First-principles data

With ωB97M-V/SMD//B3LYP-D4 with no outer waters, we obtain for aqueous [Hg(OH)2(H2O)] (T-shaped, singlet) a mercury–hydroxo Wiberg bond order (WBO) of 0.44.